First-principles data

1. magnesium mercury zinc telluride (MgHgZnTe3) [No. 156], (11-20) facet, film thickness 9.0 Å: PBEsol calculated smallest direct gap 1.421 eV
2. ordered Ta0.5Nb0.5Al3 [No. 12]: revPBE density of states within about 0.4 eV of the Fermi level 0.165 states/eV per atom
3. TiNb2CN2 [Imm2], Hf substituting for Nb (site 1 of 2), 10% Hf: TPSS density of states within about 0.4 eV of the Fermi level 0.357 states/eV per atom
4. CsCl-type AlPd, neutral palladium vacancy defect, 32-atom supercell: PBE density of states within about 0.4 eV of the Fermi level 0.351 states/eV per atom
5. titanium niobium nitride (TiNb2N3) [No. 63], (010) facet, film thickness 15.3 Å: r2SCAN surface energy 2.22 J/m²
6. CdPb4STe4(11-20) surface [No. 160], film thickness 8.8 Å: PBEsol ionization energy 4.80 eV
7. vanadium cobalt silicide (VCoSi) [No. 62], (100) facet, film thickness 11.9 Å: PET-OMAD-S (machine-learned potential) surface energy 3.46 J/m²
8. In3GaP2As2 [P-4m2], Sn substituting for Ga, 1 in 4: MACE-MPA-0 (machine-learned potential) substitution energy 0.87 eV